DFT results

3C-SiC (space group F-43m), Zn on Si's site, 3C polytype, charge 0, spin 1, about C3v symmetry, nucleus: C with 4 Si at 1.89 to 1.90 Å, 2.96 Å from the atom with the most spin, mean of 6 alike by r2SCAN on HSE06 geometries (remark: in a test radical the isotropic part was over 25% off the all-electron value) => isotropic ¹³C hyperfine coupling a 7.00 MHz, axial ¹³C hyperfine coupling b (A∥ = a + 2b) 2.74 MHz
diffusion of the pair of substitutional S and a vacancy on Ni sites along the coincidence interface of NiAl(110) with Ru(0001), matched at 8:15 surface cells, rotated by 30°, Ru strained by -0.2% and -2.2% by PBEsol (remark: the same calculation in r2SCAN missed its lab check; an idealized interface; a path might leave an antisite behind; a lower path may exist) => migration barrier (along [001]) 3.35 eV
bare hexagonal La2O3(0001), C atom (in C3H9Si; bonded to 3 H and Si; one of 3 alike) of reacted SiHMe3 (split into C3H9Si (on O) and H (on La)), coverage 0.83 per nm² by r2SCAN ΔSCF on r2SCAN+rVV10 geometries (remark: not checked against measurements; other products may be lower) => initial-state part of the C 1s shift (relative to C bonded to 3 H and Si in gaseous SiHMe3) 0.19 eV
reaction Ni(iPr-amd)2(g) + SiH2Cl2(g) → NiSi(s) + 2 CH3CH(CH3)NCHCH3(g) + 2 CH3CN(g) + C2H2(g) + 2 H2(g) + 2 HCl(g), iPr-amd: N,N'-diisopropylacetamidinate by ωB97M(2) with measured sublimation enthalpies and rev-vdW-DF2's formation energy of the solid (remark: the same calculation in ωB97M-V missed its lab check) => reaction enthalpy at 298 K 4.91 eV